When Ca3SbN (P63/mmc, hexagonal) (wavelength: 980, thickness: 1500, diameter: 30, bias: 3, gap: HSE06, bands: semilocal) is calculated with a photodiode's simulation (drift-diffusion, with HSE06's gap and AMSET on r²SCAN's bands) (remark: for evenly absorbed light, since the calculation absorbs none), the photodiode bandwidth is 5.04 GHz and the saturation current density is 1462.1 A/cm².
When RhSbS (P213, cubic) is calculated with a photodiode's simulation (drift-diffusion, with HSE06's gap and AMSET on r²SCAN's bands), the photodiode bandwidth is 18.68 GHz, the bandwidth-efficiency product is 18.68 GHz, the saturation current density is 5893.1 A/cm² and the quantum efficiency at 405 nm is 100 %.
We ran a photodiode's simulation (drift-diffusion, with HSE06's gap and carriers and r²SCAN+rVV10's spectrum) on Te2Se (P63mc, hexagonal) and found that its photodiode bandwidth is 6.38 GHz, its bandwidth-efficiency product is 6.38 GHz, its saturation current density is 2137.8 A/cm² and its quantum efficiency at 850 nm is 100 %.
We ran a photodiode's simulation (drift-diffusion from r²SCAN and HSE06, with an input set by hand) on Ba2PbO3 (P21/c) (wavelength: 355, thickness: 2000, diameter: 50, bias: 3, gap: HSE06, bands: semilocal, electron mobility: 6, hole mobility: 1) (remark: with an input set by hand) and found that its photodiode bandwidth is 0.14 GHz, its quantum efficiency at 355 nm is 76 %, its bandwidth-efficiency product is 0.11 GHz and its saturation current density is 71.8 A/cm².
When ordered Ge0.5Si0.5O2 (I-4, tetragonal) is calculated with a photodiode's simulation (drift-diffusion, with HSE06's gap and AMSET on r²SCAN's bands) (remark: for evenly absorbed light, since the calculation absorbs none), the photodiode bandwidth is 0.11 GHz and the saturation current density is 15.4 A/cm².
When ZnCl2 (I-42d, tetragonal) is calculated with a photodiode's simulation (drift-diffusion, with HSE06's gap and AMSET on r²SCAN's bands), the photodiode bandwidth is 3.57 GHz, the bandwidth-efficiency product is 3.55 GHz, the saturation current density is 440.1 A/cm² and the quantum efficiency at 213 nm is 100 %.
We ran a photodiode's simulation (drift-diffusion, with HSE06's gap and AMSET on r²SCAN's bands) on BaSr2O3 (P-3m1, trigonal) and found that its photodiode bandwidth is 2.40 GHz, its bandwidth-efficiency product is 2.40 GHz, its saturation current density is 412.3 A/cm² and its quantum efficiency at 248 nm is 100 %.
When cubic LaAlO3 is calculated with a photodiode's simulation (drift-diffusion, with HSE06's gap and AMSET on r²SCAN's bands) (remark: for evenly absorbed light, since the calculation absorbs none), the photodiode bandwidth is 3.60 GHz and the saturation current density is 2882.2 A/cm².
When rock salt MgO (wavelength: 355, thickness: 2000, diameter: 80, bias: 5, gap: G0W0, bands: semilocal) is calculated with a photodiode's simulation (drift-diffusion, with G0W0's gap and AMSET on r²SCAN's bands) (remark: for evenly absorbed light, since the calculation absorbs none), the photodiode bandwidth is 2.65 GHz and the saturation current density is 676.7 A/cm².
When HfSiO4 (I41/amd) (wavelength: 150, thickness: 2000, diameter: 80, bias: 5, gap: HSE06, bands: semilocal) is calculated with a photodiode's simulation (drift-diffusion, with HSE06's gap and AMSET on r²SCAN's bands), the photodiode bandwidth is 0.97 GHz, the quantum efficiency at 150 nm is 100 %, the bandwidth-efficiency product is 0.97 GHz and the saturation current density is 117.7 A/cm².
When Ag2CdSnTe4 (I-4, tetragonal) (wavelength: 980, thickness: 1500, diameter: 30, bias: 3, gap: HSE06, bands: hse06) is calculated with a photodiode's simulation (drift-diffusion, with HSE06's gap and carriers and r²SCAN's spectrum), the photodiode bandwidth is 27.06 GHz, the quantum efficiency at 980 nm is 100 %, the bandwidth-efficiency product is 27.04 GHz and the saturation current density is 2631.4 A/cm².
We ran a photodiode's simulation (drift-diffusion, with HSE06's gap and carriers and r²SCAN+rVV10's spectrum) on CaB2C2 (I4/mcm, tetragonal) (remark: for evenly absorbed light, since the calculation absorbs none) and found that its photodiode bandwidth is 39.28 GHz and its saturation current density is 17345.1 A/cm².
When ordered Mg0.2Zn0.8Te (I-4, tetragonal) (wavelength: 213, thickness: 1200, diameter: 40, bias: 3, gap: HSE06, bands: semilocal) is calculated with a photodiode's simulation (drift-diffusion, with HSE06's gap and AMSET on r²SCAN's bands), the photodiode bandwidth is 22.97 GHz, the quantum efficiency at 213 nm is 100 %, the bandwidth-efficiency product is 22.97 GHz and the saturation current density is 1922.1 A/cm².
We ran a photodiode's simulation (drift-diffusion, with HSE06's gap and AMSET on r²SCAN's bands) on Mg3Si4O10(O2) (Cc, monoclinic) and found that its photodiode bandwidth is 0.05 GHz, its bandwidth-efficiency product is 0.05 GHz, its saturation current density is 4.9 A/cm² and its quantum efficiency at 193 nm is 100 %.
When ordered CdTe0.25S0.75 (P-43m, cubic) (wavelength: 670, thickness: 2500, diameter: 30, bias: 5, gap: HSE06, bands: semilocal) is calculated with a photodiode's simulation (drift-diffusion, with HSE06's gap and AMSET on r²SCAN's bands), the photodiode bandwidth is 10.31 GHz, the quantum efficiency at 670 nm is 100 %, the bandwidth-efficiency product is 10.31 GHz and the saturation current density is 746.3 A/cm².
We ran a photodiode's simulation (drift-diffusion, with HSE06's gap and AMSET on r²SCAN's bands) on Ba3V2O8 (R-3m) (remark: for evenly absorbed light, since the calculation absorbs none) and found that its photodiode bandwidth is 0.08 GHz and its saturation current density is 46.4 A/cm².